Simulation summary

According to rev-vdW-DF2, an ordered monolayer of the phosphonic acid C6H6F9O3P (R-PO(OH)2 → RPO3H* + H*, R = 1H,1H,2H,2H-perfluorohexyl, H* on a surface anion) on clean monoclinic ZrO₂(-111) (2.25 molecules/nm², 1 per cell) (remark: protons moved, so the layer isn't quite the equation's product) has a number of gauche defects in the chains of 0 per cell, a mean molecule–substrate bond count of 3 per molecule and an average adsorbate–substrate bond length d(O–Zr) of 2.19 Å.